Compound	Symmetry	System	Functional	Remark	Result
HfSiTe	P4/nmm	-	rev-vdW-DF2	-	E_f -0.77 eV per atom
Sn2NiPd	Pmn21	-	MACE-MPA-0 (machine-learned potential)	without LO-TO splitting	ω_max(Γ) 188 cm-1
Ir3Pt	Pm-3m	-	rVV10	-	bulk modulus B0 292 GPa
Si3C2Ge	P3m1	at 6 GPa	DFT (PBEsol)	-	calculated band gap 0.00 eV
cubic cesium germanium iodide	Pm-3m	-	SCAN	doubtful: it includes the strain energy of another functional's geometry	E_f -1.06 eV per atom
SbB2N3	P63/mcm	-	HSE06 hybrid DFT	-	calculated band gap 1.30 eV
ordered In0.75Ga0.25Se0.75S0.25	P3m1	at 4 GPa	HSE06@PBE	-	calculated band gap 1.26 eV
ordered SrZr0.5Hf0.5O3	P4/mcc	-	DFT (PBEsol)	-	E_f -3.46 eV per atom